First-principles data

MgCdSn2O4 in #99
functional: DFT-LDA
energy of formation: -1.7 eV/atom

GeIn2S2Te2 in #160
functional: DFT-LDA
energy of formation: -0.2 eV/atom